DFT results

[GGA-PBEsol] Sc,Ta-codoped polar orthorhombic HfO2 (Pca2₁) with 12.5% Sc and 12.5% Ta on the cation sites, stress-free, single Hf24Sc4Ta4O64 special quasirandom structure, collective polarization reversal through the nonpolar tetragonal intermediate (remark: not checked against measurements; the tetragonal structure is distorted): transition-state energy for polarization switching, relative to the initial polar state = 78.3 meV per formula unit, reaction energy of polarization switching, E_final − E_initial, without dopant rearrangement = -0.4 meV per formula unit, spontaneous polarization Ps (half the switched charge along c) = 55.1 μC/cm²
[r2SCAN molecular dynamics] α-cristobalite SiO2(101) with 4.9 OCH3 per nm², recoil ejection of O(CH3) from the surface, 1.63 nm² cell, 0 K, one simulation of a 7.224 eV kick along the outward normal to the whole O(CH3) unit, which is anchored by 1 O-Si bond and whose O sits 1.83 Å below the top atom: backward pull on the O(CH3) unit 7.94 fs into the trajectory = 4.87 eV/Å, backward pull on the O(CH3) unit 18.71 fs into the trajectory = 4.10 eV/Å, backward pull on the O(CH3) unit 32.19 fs into the trajectory = 3.19 eV/Å, backward pull on the O(CH3) unit 54.69 fs into the trajectory = 0.84 eV/Å, backward pull on the O(CH3) unit 89.19 fs into the trajectory = 0.29 eV/Å, backward pull on the O(CH3) unit 132.69 fs into the trajectory = 0.03 eV/Å
[ωB97X-D3(BJ)] homogeneous gas-phase silylation step CoCl2 + SiH4 → Co(SiH3)Cl + HCl: activation entropy at 298 K and 1 bar (from separated reactants, quartet path) = -106.0 J/(mol K), zero-point contribution to the activation enthalpy (from separated reactants, quartet path) = -5.8 kJ/mol
[HISS] O vacancy occupied by two H in amorphous In-Zn oxide with In:Zn = 1:3, EF − E_CBM = 0, vs. ½O2 and ½H2 (remark: a learned potential made the glass; not checked against measurements): formation energy standard deviation among defect sites, charge +2 = 0.40 eV, formation energy standard deviation among defect sites, charge 0 = 0.32 eV
[r2SCAN ΔSCF] a-InGaO (In:Ga = 1:1), In atom (neighbours O at 2.13, 2.13, 2.24, 2.30 and 2.37 Å; H at 1.88 Å; nearest metal In at 3.15 Å; 1.88 Å from the defect) at an O vacancy holding one H (charge +1; as H on metal; the missing O was bonded to 2 In and 1 Ga; nearest metals In at 1.8 Å, In at 2.0 Å, Ga at 2.8 Å, In at 3.6 Å and Ga at 3.7 Å) (remark: not checked against measurements; a learned potential made the glass; includes a lasting rearrangement of the glass; without the cell's charged background, about 0.2 eV higher per unit of positive charge): In 3d chemical shift in binding energy, referenced to the average of all In sites in the defect-free film = -0.15 eV
[RPBE on rev-vdW-DF2 geometries] one Zr atom on free-standing monolayer 1H-TaS2 with one Ta vacancy (remark: the same calculation in r2SCAN+rVV10 missed its lab check): E_bind at the most favourable binding site, free-atom reference, positive when bound = 11.59 eV, transition-state energy for penetration relative to the free atom = -8.15 eV, most favorable site energy, adatom on the perfect sheet as reference = -5.04 eV, saddle-point energy for permeation through the sheet, relative to an adatom on the pristine sheet = -1.60 eV
[r2SCAN meta-GGA] Ag at the Σ9 (114)[1-10] symmetric tilt grain boundary in fcc Cu, substituting for Cu 3.2 Å from the boundary plane, one solute atom per 1.08 nm² (remark: this method missed its lab check): E_seg vs. substitutional solute in bulk Cu (E_seg < 0: segregation favored) = 0.01 eV
[rev-vdW-DF2] reaction Mo(cyclo[C(CHCH3)CHCHCHCHCH])(PhEt)* → Mo(PhEt)* + cyclo[C(CHCH3)CHCHCHCHCH]* on Mo(110), PhEt: ethylbenzene (remark: this method missed its lab check; the barrier may be far too high, as the path may not begin at the reactant's lowest pose): energy barrier for the surface reaction from the adsorbed initial state = 0.75 eV
[r2SCAN meta-GGA] monoclinic HfO2, Nb atom occupying a Hf lattice site (Nb_Hf), overall spin moment 1 μB when the defect charge is 0, 2 μB when it is -1 (remark: the host also self-traps holes; such energies were too low in their lab check): Eem^vert (h⁺ capture, initial q = -1) = 2.93 eV, vertical photoionization energy for hole emission from charge state 0 = 4.52 eV
[r2SCAN+rVV10 on r2SCAN geometries] an extra Al atom in amorphous Y2O3, charge +1, mean over cells (remark: not checked against measurements; a learned potential made the glass; charge or spin leaves the guest in some cells; a saddle is unconfirmed; a lower path may be missing): activation barrier for moving 10 Å from the ground-state site = 3.62 eV
[ωB97M-V//ωB97X-D3(BJ)] the gas-phase ligand exchange WCl6 + Al(C2H5)3 → W(C2H5)Cl5 + Al(C2H5)2Cl: Eckart transmission coefficient for the highest-energy transition state at 100 °C = 1, Eckart transmission coefficient for the highest-energy transition state at 200 °C = 1, Eckart transmission coefficient for the highest-energy transition state at 300 °C = 1, Eckart transmission coefficient for the highest-energy transition state at 400 °C = 1
[r2SCAN+rVV10] Al0.75Sc0.25N (wurtzite), Ca content 4.17% and Zr content 4.17% of cation sites, stress-free, Al32Sc12Zr2Ca2N48 SQS supercell, one configuration, monodomain (remark: not checked against measurements): elastic constant C11 = 298 GPa, elastic constant C12 = 148 GPa, elastic constant C13 = 129 GPa, elastic constant C33 = 226 GPa, elastic constant C44 = 96 GPa
[ωB97M-V//ωB97X-D3(BJ)] gas-phase dissociation TiF4(AsH3)⁺ (in loosely held pieces) → TiF4⁺ + AsH3 (remark: not checked against measurements): dissociation energy at 0 K = 5.00 eV
[r2SCAN meta-GGA] amorphous phase of In-Ga-Zn-O with 1:2:1 cation stoichiometry, 12 O atoms (those within 4 Å of the defect) at an O vacancy holding one H (charge +1; as H on metal; the missing O was bonded to 1 In, 2 Ga and 1 Zn; nearest metals Ga at 1.8 Å, In at 2.0 Å, Ga at 2.5 Å, Zn at 2.6 Å and Ga at 3.7 Å) (remark: not checked against measurements; a learned potential made the glass; without the cell's charged background, about 0.2 eV higher per unit of positive charge): average initial-state O 1s core-level binding energy shift relative to the same atoms in the defect-free structure = 0.16 eV
[rev-vdW-DF2] dissociation of adsorbed cyclo[CH2CH2CHCHCH2CHCHCH] into cyclo[CH2CHCHCHCH2CHCHCH]* and H* on Rh(111) (remark: this method missed its lab check): energy barrier for the surface reaction from the adsorbed initial state = 0.40 eV
[r2SCAN+rVV10 with HSE06 band edges] 2H-MoS2, Bi atom occupying a S lattice site (Bi_S), dopant-favourable growth limit, (Δμ_Bi, Δμ_S) = (0, -1.49) eV with respect to the elements (remark: not converged with the cell's size; not checked against measurements): energy of formation for net charge 0 with the electron chemical potential at the VBM = 1.24 eV, energy of formation for net charge -1 with the electron chemical potential at the VBM = 1.58 eV, defect formation energy E^f for a mid-gap Fermi level = 0.84 eV
[transition-state theory on HSE06-D3(BJ)//r2SCAN+rVV10] amorphous Si2N2O with 1.7 NH2, 3.4 OH and 3.4 NH per nm², reaction NH2* + aniline → NHPh* + NH3 (surface group's replacement), periodic cell with a 1.18 nm² cross section (remark: not checked against measurements; a higher saddle may lie on the way; its edge-sharing tetrahedra may be unusually reactive; one patch of a glass that a learned potential made): log_10 k(100 °C) for barrier crossing by the adsorbed reactant (k in s⁻¹) = -9.5, log_10 k(200 °C) for barrier crossing by the adsorbed reactant (k in s⁻¹) = -5.0, log_10 k(300 °C) for barrier crossing by the adsorbed reactant (k in s⁻¹) = -2.1, log_10 k(400 °C) for barrier crossing by the adsorbed reactant (k in s⁻¹) = -0.1
[r2SCAN+rVV10] 180° domain wall on the (11-20) plane in wurtzite Al0.792Sc0.208N, armchair polarity-inversion boundary, single sample of random alloy occupancy over 240 sites: single-domain lattice parameter a = 3.198 Å, monodomain lattice parameter c = 5.010 Å
[r2SCAN-D4/SMD//B3LYP-D4] hydrolytic cleavage in water of the germanium–hydrogen bond of germanium modeled as a GeH(GeH3)2–H cluster, no further explicit waters, etchant at 1 mol/L, direct path with no adduct (remark: this method missed its lab check; the change with temperature is unreliable; ωB97M-V's barriers for Ge and SiGe are far above those from measured etch rates): log10 of the per-bond transition state theory rate in s⁻¹ at 80 °C in pure H2O = -17.6, log10 of the per-bond transition state theory rate in s⁻¹ at 160 °C in pure H2O = -12.8
[r2SCAN + SOC] hexagonal LuPtSn [P-62m], r2SCAN-optimized geometry: G/A (ballistic) across (0001) = 0.405 ×10¹⁵ S/m², G/A (ballistic) across (10-10) = 0.173 ×10¹⁵ S/m², G/A (ballistic) across (11-20) = 0.169 ×10¹⁵ S/m², G/A (ballistic) across (10-11) = 0.371 ×10¹⁵ S/m²
[ωB97X-D3(BJ)] gas-phase reaction Ru(EtCp)2 + SiH(NH2)3 → RuH(EtCp) + Si(NH2)3(cyclo[C(CH2CH3)CHCHCHCH]), second reactant: a molecular model of a hydride on nitride; surface modeled: silicon nitride: change in entropy from reactants to products at 298 K and 1 bar = 46.6 J/(mol K), ΔZPE of reaction = -10.5 kJ/mol
[r2SCAN+rVV10] bare GaAs(110), reaction HfCl4 → HfCl3* + Cl* (dissociative adsorption), 1.35 nm² cell: d(Hf-As) of the new bond, product = 2.59 Å, d(Cl-Ga) of the new bond, product = 2.19 Å
[PBEsol ΔSCF on r2SCAN geometries] cubic Y2O3 [Ia-3], Si atom occupying an Y lattice site (Si_Y), charge +1, on the Y site with 6 O at 2.25 to 2.33 Å, atom: O with 1 Si at 1.69 Å and 3 Y at 2.44 to 2.50 Å, 1.7 Å from the defect (remark: such values missed their lab check): O 1s core-level shift relative to the perfect crystal = 1.31 eV
[r2SCAN-D4//ωB97X-D3(BJ)] the gas-phase ion-pair formation e⁻ + Si(CF3)2 → Si(CF3)⁺ (rearranged) + CF3⁻ + e⁻ (remark: not checked against measurements): minimum energy thermochemically required for the reaction at 0 K = 7.99 eV
[r2SCAN molecular dynamics] fluorine-modified silicon (100) (starting surface: clean, p(2×2) asymmetric dimers, amount added: 6.8 atoms/nm²), recoil ejection of F from the surface, momentum imparted along the outward normal to the topmost atom, F, held to the surface by 1 F-Si bond, 1.18 nm² surface cell at 0 K (remark: not checked against measurements): estimated final outward KE of ejected F following a recoil of 6.918 eV = 0.18 eV, estimated final outward KE of ejected F following a recoil of 8.305 eV = 1.87 eV
[r2SCAN meta-GGA] c-In2O3, Ge atom occupying an In lattice site adjacent to a C atom occupying an O lattice site (Ge_In–C_O), charge +3, C1 symmetry, local vibrational mode: the 2nd highest of 4, mainly a stretch of O-C: KE(defect C)/KE(mode) = 0.66, squared amplitude of the normalised mass-weighted eigenvector on one O atom at a distance of 1.29 Å from the defect C = 0.33, angle between ⟨111⟩ and the displacement of the defect C atom = 3 deg
[r2SCAN+rVV10] EtSH adsorbed on bare Si0.5Ge0.5(100), with buckled dimers (p(2×2)), coverage 0.82 per nm², intact (remark: one random arrangement of the alloy): E_def,surf = 0.19 eV, distortion energy of the adsorbate, E_dist,ads = 0.03 eV, interaction energy between the deformed adsorbate and the deformed surface = -1.63 eV, non-local dispersion part of the adsorption energy = -0.28 eV
[scalar-relativistic r2SCAN] Zn + Sr system (two neutral atoms in free space), lowest-energy electronic solution found, interaction potential in units of the bare nucleus–nucleus Coulomb energy (remark: not checked against measurements): screening function at an interatomic distance of 1.2 Å = 0.00407, screening function at an interatomic distance of 1.3 Å = 0.00298, screening function at an interatomic distance of 1.4 Å = 0.00221, screening function at an interatomic distance of 1.5 Å = 0.00166, screening function at an interatomic distance of 1.6 Å = 0.00127, screening function at an interatomic distance of 1.8 Å = 0.000787
[r2SCAN on r2SCAN+rVV10 geometries] bare Ge(111), with adatoms and rest atoms (2×2) (remark: the real surface's full reconstruction is left out): out-of-plane ε∞ in the middle of a thin slab = 17.8
[transition-state theory on r2SCAN+rVV10] bare W(110), reaction Hf(OtBu)4 → Hf(OtBu)3* + OtBu* (Hf(OtBu)4 = tetrakis(tert-butoxo)hafnium) at a full inhibitor layer of butylphosphonic acid (bound by BuPO3H2 → PC4H10O3* + ½ H2; 5.4 per nm²), less one molecule per cell,, 1.48 nm² cell, gas at 10 Pa (remark: not checked against measurements; a surface atom is drawn up, over an unknown barrier; from a constrained structure, not a true saddle; the inhibitors move aside, over an unknown barrier; the reference layer relaxed to a lower form; with estimated vibrations): log10 of the prefactor of the reaction from the adsorbed state in s⁻¹ at 250 °C = 9.8, log10 k_fwd (k_fwd in s⁻¹, adsorbed reactant) at 250 °C = -88.9
[RPBE] fcc Ag, migration of the Au_Ag–Vac_Ag pair, path: the lowest for long-range travel: migration energy barrier = 0.61 eV
[rev-vdW-DF2] C in a subsurface interstitial site of stepped Ir(211), 1.4 carbon atoms per nm², in the most stable of the sites lying up to 2.15 Å under the surface: maximum host-atom displacement = 0.94 Å, lattice distortion energy of the host = 1.83 eV